Simulation summary

## La3Au3As2PH3 in R3
DFT-r2SCAN results
harmonic mean of the directional hole effective masses: 0.255 m0
modulus of rigidity (Hill average): 46.72 GPa
VRH-averaged elastic modulus E: 118.6 GPa
formation energy referenced to the P3m1 phases of LaAuAsH and LaAuPH: -3.054 meV atom⁻¹
Voigt-Reuss-Hill Poisson ratio ν_VRH: 0.269
isotropic aggregate V_P: 4.069 km s⁻¹

## MoMg₃O₆ in #146, neutral Mg vacancy defect (Vac(Mg)) (site 3 of 3), cell size N_atoms = 70
DFT-r2SCAN results
total spin moment m_s of the cell: 2 Bohr magnetons
maximum atom-resolved spin moment: 0.379 Bohr magnetons

## Ga₂Pd₂ScLa in #164, (10-10) slab, slab thickness = 11.5 Å
PET-MAD-S 1.6 (machine-learned potential) results
surface energy per unit area: 1.51 J/m2

## In₄NP₃ in #25, neutral N vacancy defect (Vac(N)), 32-site supercell, all Δμ = 0 relative to the elemental phases
DFT-r2SCAN results
E_form: 0.99 eV

## Au6In2Sn in C2/m
vdW-DF3-opt1 results
mean atomic volume: 19.4 Å3/atom

## wolframite-type NbGaO₄, (010) slab, slab thickness = 5.6 Å
EV93 results
remark: doubtful: the cells may differ in a second way, such as a distortion that only some of them made, so their differences needn't come from the stated change
E_vac − E_CBM: 3.05 eV

## Bi2Sb2S3Te3, sheet
DFT-r2SCAN results
ionisation energy: 5.24 eV

## Cu₂Ni₃Co in #99, (110) slab, slab thickness = 3.5 Å
DFT-PBEsol results
remark: doubtful
spin polarization near the Fermi level: -68.18 %

## α-OsP₄ in #14, substitutional Ru impurity at the Os site (Ru(Os)), 1 in every 6 substituted
DD-r2SCANH results
calculated max. energy gap near E_F: 1.208 eV
calculated energy gap between occupied and unoccupied states: 1.208 eV
expt.: undoped OsP4 (r, CdP4 type, P21/c): band gap = 0.4 eV (powder, 300 to 500 K, thermal gap, twice the resistivity activation energy, resistivity vs temperature)

## SnCdSb₂, (110) film, with a thickness of about 14 Å
HSEsol results
E_vac − E_CBM: 4.33 eV

## AuKCl₂ in #194, (11-20) slab, slab thickness = 7.4 Å
DFT-HSE06 results
ionisation energy: 6.64 eV

## Hf2GaN in R-3m, (11-20) surface, 9.5 Å film
DFT-r2SCAN results
E_vac − E_F: 3.38 eV

## Ga₂In₅AsSb₆ in #8, neutral Sb vacancy defect (Vac(Sb)) (site 1 of 6), 42-site supercell, all Δμ = 0 relative to the elemental phases
DFT-r2SCAN results
remark: doubtful
E_form: 2.29 eV

## La₄Sb₃O₄ in #5, neutral O vacancy defect (Vac(O)) (site 2 of 3), cell size N_atoms = 33
DFT-PBEsol results
average DOS within approximately ±0.4 eV of the Fermi level: 0.234 states/eV per atom

## CoCuSn4 in P4/mmm, (101) surface, 7.2 Å film
DFT-r2SCAN results
remark: doubtful: the cells may be in different spin or electronic states, so their differences needn't come from the stated change
E_vac − E_F: 4.45 eV

## WRuO4 in Cmmm
DFT (LDA) results
average DOS within approximately ±0.2 eV of the Fermi level: 0.482 states/eV per atom

## ScRu4Sn6 in I-42m, (001) surface, 14.6 Å film
DFT-HSE06 results
remark: doubtful: it includes the strain energy of another functional's geometry
surface energy per unit area: 1.62 J/m2

## IrIn2 in Fm-3m
PET-MAD-S 1.6 (machine-learned potential) results
incompressibility: 117 GPa

## Bi₂InAu₃ in #12, substitutional Mg impurity at the In site (Mg(In)), 1 in every 6 substituted
vdW-DF3-opt2 results
remark: doubtful
average DOS within approximately ±0.4 eV of the Fermi level: 0.338 states/eV per atom

## Au2Ag7InSn2 in P3m1, neutral In vacancy, 48-atom cell, from the pure elements
DFT-PBEsol results
remark: doubtful
E_form: 0.20 eV

## Y2RuNi in Fm-3m
DFT-HSE06 results
average DOS within approximately ±0.2 eV of the Fermi level: 0.440 states/eV per atom
average v_F: 5.124 10⁵ m/s

## ZnPd₁₄As in #38, substitutional Ag impurity at the Pd site (Ag(Pd)) (site 1 of 7), 1 in every 28 substituted
optB86b-vdW results
remark: doubtful: it includes the strain energy of another functional's geometry
substitutional energy: -0.16 eV

## ZnCoTi₂ in #123
PET-OMat-S (machine-learned potential) results
mean atomic volume: 14.3 Å3/atom

## Sc₃SiSe in #11
DFT-HSE06 results
remark: doubtful: it includes the strain energy of another functional's geometry
E_form: -1.07 eV per atom